DFT-PBEsol gives BaSrZrNbO6 (space group P4mm) a γ (most stable face and termination) of 0.67 J m-2.